DFT results

Formula & System & Method & Remark & Phononic thermal conductivity at room temperature with 1 × 10¹⁷ defects per cubic centimeter [W m-1 K-1] & Lattice thermal conductivity at room temperature for a defect concentration of 1 × 10¹⁸ cm⁻³ [W m-1 K-1] & κL at room temperature with 1 × 10¹⁹ defects/cm³ [W m-1 K-1] & κL at room temperature with 1 × 10²⁰ defects/cm³ [W m-1 K-1] \\
\hline
diamond (C) & Na_{C}, charge +1, 2 unpaired electrons, no free-carrier scattering & r2SCAN + T-matrix and Boltzmann transport & this method missed its lab check on dopants that give free carriers; leaves out scattering by the defect's spin or reorientation; rough, as its spin state depends on the k-points & 2320 & 2170 & 1530 & 561 \\